DFT results

Compound	Case	Method	Remark	Result
low-density amorphous InGaZnO₄ (5.24 g/cm³)	O atom (bonded to 1 In, 1 Ga and 1 Zn; 3.82 Å from the defect) at interstitial H (charge +1; as a hydroxyl; nearest metals Ga at 2.4 Å, Zn at 2.7 Å, Zn at 2.9 Å, Zn at 2.9 Å and Ga at 3.1 Å)	HSE06 on r2SCAN geometries	such values missed their lab check; a learned potential made the glass	¹⁷O quadrupole coupling constant (C_Q) 5.69 MHz
amorphous In-Ga oxide (In:Ga = 2:1)	O atom (bonded to 4 In; 2.87 Å from the defect) at an O vacancy (charge +2; the missing O was bonded to 2 In and 1 Ga; nearest metals Ga at 1.8 Å, In at 2.5 Å, In at 2.6 Å, In at 2.9 Å and In at 3.4 Å)	r2SCAN	such values missed their lab check; a learned potential made the glass; includes a lasting rearrangement of the glass	¹⁷O quadrupole coupling constant (C_Q) 3.13 MHz; asymmetry parameter of the nuclear quadrupole interaction 0.71